1. CdTe (F-43m) with Al replacing 1.56% of the Cd atoms (2.3×10²⁰ cm⁻³), neutral dopant repeated periodically, cell clamped at the dopant-free r2SCAN+rVV10 lattice, SO coupling ignored: TASK on r2SCAN geometries (remark: not checked against measurements) cell volume times rms matrix element of the dopant potential between conduction states separated by 0.42 Å⁻¹ and lying 0.82 eV from the band edge 150 eV Å³
2. Zn<sub>2</sub>SnO<sub>4</sub> (P<sub>4122</sub>) doped with 1.5×10^21 cm^-3 Cl on O sites (3.12% substitution), ordered neutral dopant array, site next to 3 zinc and 1 tin atoms, undoped r2SCAN cell, site symmetry 1, no spin-orbit coupling: HSE06 on r2SCAN geometries (remark: not checked against measurements) cell volume times rms matrix element of the dopant potential between conduction states separated by 0.81 Å⁻¹ and lying 1.69 eV from the band edge 14 eV Å³
3. wz-CdSe (P6_3mc) with 2.78% I substitution on the Se sublattice, 4.9×10²⁰ cm⁻³, neutral dopant repeated periodically, cell clamped at the dopant-free r2SCAN+rVV10 lattice, SO coupling ignored: TASK on r2SCAN geometries (remark: not checked against measurements) cell volume times rms matrix element of the dopant potential between conduction states separated by 0.45 Å⁻¹ and lying 0.98 eV from the band edge 26 eV Å³
4. SrTiO<sub>3</sub> in the cubic Pm-3m structure with 12.5% of the Ti atoms replaced by Ce (2.1×10²¹ cm⁻³), without spin-orbit coupling, periodic arrangement of neutral dopant atoms, undoped bulk r2SCAN cell dimensions: DFT-r2SCAN (remark: not checked against measurements; forms that distort the whole host were lower) cell volume times rms matrix element of the dopant potential between conduction states separated by 0.80 Å⁻¹ and lying 0.09 eV from the band edge 140 eV Å³
5. MgZnO<sub>2</sub> (Pmc2₁) containing 6.6×10²⁰ cm⁻³ Ga dopants on Zn sites (Ga occupancy of 3.12% of the Zn sites), ordered alloy supercell, periodic charge-neutral doping, pristine r2SCAN lattice constants, SOC not included: TASK on r2SCAN geometries (remark: not checked against measurements) cell volume times rms matrix element of the dopant potential between conduction states separated by 0.56 Å⁻¹ and lying 0.78 eV from the band edge 110 eV Å³
6. rutile-phase GeO<sub>2</sub> (space group P42/mnm) with 4.17% of the Ge atoms replaced by Ta (1.5×10²¹ cm⁻³), without spin-orbit coupling, periodic arrangement of neutral dopant atoms, undoped bulk r2SCAN cell dimensions: TASK on r2SCAN geometries (remark: not checked against measurements) cell volume times rms matrix element of the dopant potential between conduction states separated by 0.73 Å⁻¹ and lying 1.54 eV from the band edge 30 eV Å³
7. Sb-doped GaN (P63mc, 2.78% of N sites substituted, 1.2×10²¹ cm⁻³), without spin-orbit coupling, periodic arrangement of neutral dopant atoms, undoped bulk r2SCAN cell dimensions: DFT-r2SCAN (remark: not checked against measurements) cell volume times rms matrix element of the dopant potential between conduction states separated by 0.61 Å⁻¹ and lying 1.21 eV from the band edge 60 eV Å³
8. GaP (F-43m) with O replacing 1.56% of the P atoms (3.9×10²⁰ cm⁻³), without spin-orbit coupling, periodic arrangement of neutral dopant atoms, undoped bulk r2SCAN cell dimensions: LAK on r2SCAN geometries (remark: not checked against measurements) cell volume times rms matrix element of the dopant potential between conduction states separated by 1.15 Å⁻¹ and lying 0.03 eV from the band edge 40 eV Å³
9. SrTiO<sub>3</sub> in the cubic Pm-3m structure with 12.5% of the Sr atoms replaced by Y (2.1×10²¹ cm⁻³), without spin-orbit coupling, periodic arrangement of neutral dopant atoms, undoped bulk r2SCAN cell dimensions: HSE06 on r2SCAN geometries (remark: not checked against measurements; forms that distort the whole host were lower) cell volume times rms matrix element of the dopant potential between conduction states separated by 0.80 Å⁻¹ and lying 0.09 eV from the band edge 7 eV Å³
10. β-Ga2O3 (C2/m) with Ce on 1.67% of the Ga sites (6.3×10²⁰ cm⁻³), periodic array of neutral dopants, site beside 6 O, at the undoped r2SCAN lattice, no spin-orbit coupling: DFT-r2SCAN (remark: not checked against measurements; dopant states pin the Fermi level, so the carrier count is an estimate) cell volume times rms matrix element of the dopant potential between conduction states separated by 0.56 Å⁻¹ and lying 0.92 eV from the band edge 26 eV Å³
11. GaAs (F-43m) with B on 3.12% of the Ga sites (6.9×10²⁰ cm⁻³), periodic array of neutral dopants, at the undoped r2SCAN lattice, no spin-orbit coupling: DFT-r2SCAN (remark: not checked against measurements) cell volume times rms matrix element of the dopant potential between conduction states separated by 0.96 Å⁻¹ and lying 0.42 eV from the band edge 87 eV Å³
12. crystalline InAs (F-43m) containing 6.25 N_As impurities per hundred As sites (1.1×10²¹ cm⁻³), neutral dopant repeated periodically, cell clamped at the dopant-free r2SCAN+rVV10 lattice, SO coupling ignored: LAK on r2SCAN geometries (remark: not checked against measurements) cell volume times rms matrix element of the dopant potential between conduction states separated by 1.03 Å⁻¹ and lying 1.19 eV from the band edge 130 eV Å³
13. In2O3 (Ia-3) with Zr on 1.56% of the In sites (4.8×10²⁰ cm⁻³), periodic array of neutral dopants, site beside 6 O, at the undoped r2SCAN lattice, site symmetry 2, no spin-orbit coupling: DFT-r2SCAN (remark: not checked against measurements; another form is close in energy, and other methods may prefer it) cell volume times rms matrix element of the dopant potential between conduction states separated by 0.54 Å⁻¹ and lying 0.99 eV from the band edge 56 eV Å³
14. GaN (P63mc) with Hf on 1.39% of the Ga sites (6.1×10²⁰ cm⁻³), periodic array of neutral dopants, at the undoped r2SCAN lattice, no spin-orbit coupling: TASK on r2SCAN geometries (remark: not checked against measurements) cell volume times rms matrix element of the dopant potential between conduction states separated by 0.40 Å⁻¹ and lying 0.65 eV from the band edge 50 eV Å³
15. GaAlAs2 (P-4m2) with Se on 1.56% of the As sites (3.4×10²⁰ cm⁻³), ordered alloy, periodic array of neutral dopants, at the undoped r2SCAN lattice, no spin-orbit coupling: LAK on r2SCAN geometries (remark: not checked against measurements) cell volume times rms matrix element of the dopant potential between conduction states separated by 1.11 Å⁻¹ and lying 0.00 eV from the band edge 98 eV Å³
16. As-doped GaN (P63mc, 6.25% of N sites substituted, 2.7×10²¹ cm⁻³), without spin-orbit coupling, periodic arrangement of neutral dopant atoms, undoped bulk r2SCAN cell dimensions: TASK on r2SCAN geometries (remark: not checked against measurements) cell volume times rms matrix element of the dopant potential between conduction states separated by 0.61 Å⁻¹ and lying 1.21 eV from the band edge 66 eV Å³
17. BAs (F-43m) with C replacing 1.56% of the B atoms (5.7×10²⁰ cm⁻³), without spin-orbit coupling, periodic arrangement of neutral dopant atoms, undoped bulk r2SCAN cell dimensions: DFT-r2SCAN (remark: not checked against measurements; its carriers are neither clearly free nor bound) cell volume times rms matrix element of the dopant potential between conduction states separated by 0.66 Å⁻¹ and lying 0.01 eV from the band edge 71 eV Å³
18. α-Ga2O3 (R-3c) with Ti on 1.56% of the Ga sites (6.5×10²⁰ cm⁻³), periodic array of neutral dopants, at the undoped r2SCAN lattice, site symmetry 1, no spin-orbit coupling: TASK on r2SCAN geometries (remark: not checked against measurements; another form is close in energy, and other methods may prefer it) cell volume times rms matrix element of the dopant potential between conduction states separated by 0.59 Å⁻¹ and lying 1.04 eV from the band edge 41 eV Å³
19. 2H-phase MoTe<sub>2</sub> (P63/mmc) with 4.17% Os-for-Mo substitution (dopant concentration 5.4×10²⁰ cm⁻³), layered bulk, q = 0 dopants in a periodic supercell, cell fixed at the host r2SCAN+rVV10 lattice, dopant site mm2, spin-orbit coupling not included: HSE06 on r2SCAN+rVV10 geometries (remark: not checked against measurements) cell volume times rms matrix element of the dopant potential between conduction states separated by 0.59 Å⁻¹ and lying 0.02 eV from the band edge 79 eV Å³
20. H_O-doped rutile-type GeO<sub>2</sub> (P42/mnm) at 1.04% O-site occupancy (7.5×10^20 cm^-3), without spin-orbit coupling, periodic arrangement of neutral dopant atoms, undoped bulk r2SCAN cell dimensions: LAK on r2SCAN geometries (remark: not checked against measurements) cell volume times rms matrix element of the dopant potential between conduction states separated by 0.62 Å⁻¹ and lying 1.07 eV from the band edge 230 eV Å³
21. P6₃mc phase of ZnO with 1.39% of its zinc atoms replaced by manganese (5.9×10²⁰ cm⁻³), without spin-orbit coupling, periodic arrangement of neutral dopant atoms, undoped bulk r2SCAN cell dimensions: DFT-r2SCAN (remark: not checked against measurements) cell volume times rms matrix element of the dopant potential between conduction states separated by 0.40 Å⁻¹ and lying 0.54 eV from the band edge 25 eV Å³
22. cubic In<sub>2</sub>O<sub>3</sub> (space group Ia-3) in which Br replaces 2.08% of the O atoms (9.5×10²⁰ cm⁻³), without spin-orbit coupling, periodic arrangement of neutral dopant atoms, undoped bulk r2SCAN cell dimensions: TASK on r2SCAN geometries (remark: not checked against measurements) cell volume times rms matrix element of the dopant potential between conduction states separated by 0.62 Å⁻¹ and lying 1.21 eV from the band edge 29 eV Å³
23. Nb-substituted α-Ga<sub>2</sub>O<sub>3</sub> (R-3c, 1.56% Nb on the Ga site, 6.5×10²⁰ cm⁻³), without spin-orbit coupling, periodic arrangement of neutral dopant atoms, undoped bulk r2SCAN cell dimensions: DFT-r2SCAN (remark: not checked against measurements; dopant states pin the Fermi level, so the carrier count is an estimate) cell volume times rms matrix element of the dopant potential between conduction states separated by 0.59 Å⁻¹ and lying 1.04 eV from the band edge 34 eV Å³
24. Si<sub>3</sub>Ge (space group P-4m2) in which C replaces 1.56% of the Ge atoms (1.9×10²⁰ cm⁻³), ordered alloy supercell, periodic charge-neutral doping, pristine r2SCAN lattice constants, SOC not included: LAK on r2SCAN geometries (remark: not checked against measurements) cell volume times rms matrix element of the dopant potential between conduction states separated by 0.40 Å⁻¹ and lying 0.20 eV from the band edge 14 eV Å³
25. diamond (space group Fd-3m) doped with 1.56 at.% substitutional arsenic on carbon sites (2.8×10²¹ atoms/cm³), without spin-orbit coupling, periodic arrangement of neutral dopant atoms, undoped bulk r2SCAN cell dimensions: DFT-r2SCAN (remark: not checked against measurements) cell volume times rms matrix element of the dopant potential between conduction states separated by 0.88 Å⁻¹ and lying 0.00 eV from the band edge 39 eV Å³
26. Si<sub>3</sub>Ge (space group P-4m2) in which Sb replaces 0.521% of the Si atoms (1.9×10²⁰ cm⁻³), ordered alloy, neutral dopants (periodic supercell), site neighbored by 2 Si and 2 Ge, pristine r2SCAN lattice, site symmetry mm2, spin-orbit coupling excluded: DFT-r2SCAN (remark: not checked against measurements; another form is close in energy, and other methods may prefer it) cell volume times rms matrix element of the dopant potential between conduction states separated by 0.40 Å⁻¹ and lying 0.20 eV from the band edge 35 eV Å³
27. 4H-SiC (P63mc) with a substitutional V concentration of 1.3×10²¹/cm³ (2.78% of C lattice sites), ordered neutral dopants, h site next to 4 Si, undoped-host r2SCAN lattice, site symmetry Cs, no SOC: LAK on r2SCAN geometries (remark: not checked against measurements; another form is close in energy, and other methods may prefer it) cell volume times rms matrix element of the dopant potential between conduction states separated by 0.79 Å⁻¹ and lying 0.40 eV from the band edge 120 eV Å³